First-principles data

Calculations on C10H16B2N2O2 (C2/c) with hybrid DFT (HSE06) yield a calculated minimum direct band gap of 4.51 eV and a calculated band gap including spin-orbit coupling of 4.49 eV.

With DFT (r2SCAN), we obtain for Mg5Rh2Pd (Pbam) a volume-normalized absorption cross section of a small nanosphere in water (400–700 nm) of 19 μm²/μm³ and a volume-normalized absorption cross section of a small nanosphere in water (700–1350 nm) of 6.6 μm²/μm³.